Computed values

Crystal & Space group & Functional & Formation enthalpy [eV atom⁻¹] \\
\hline
triclinic Hg3O2 & P-1 & rev-vdW-DF2 & -0.29 \\